LDA predicts that Mg6S3Te2Se [P31m] has a calculated smallest direct gap of 1.562 eV.